Computed values

| formula | method | remark | result |
|---|---|---|---|
| the reaction CH3C(C)OH* → CH3C(C)O* + H* on Rh(111) | r²SCAN+rVV10//rev-vdW-DF2 | the same calculation in rev-vdW-DF2 missed its lab check; the slab's lower magnetic state isn't used | activation barrier from the adsorbed reactant 0.63 eV |
| H atom transfer from adsorbed CH2NH2 to the Al-terminated Al3Ti(110) surface, leaving CH2NH* | r²SCAN+rVV10//rev-vdW-DF2 | the same calculation in rev-vdW-DF2 missed its lab check | activation barrier from the adsorbed reactant 1.10 eV |
| gas-phase ligand exchange SiHCl3 + Al(N(CH3)2)3 → SiHCl2N(CH3)2 + Al(N(CH3)2)2Cl | PW6B95-D3(BJ)//ωB97X-D3(BJ) | not checked against measurements | reaction enthalpy at 298 K -65.3 kJ/mol |
| surface reaction Al(N(CH3)2)3F(ads) → Al(N(CH3)2)3(ads) + F(ads) on RhAl(110) with mixed Al/Rh termination | r²SCAN+rVV10//rev-vdW-DF2 | this method puts whole depositions too far uphill | reaction energy (each species adsorbed separately) 0.59 eV |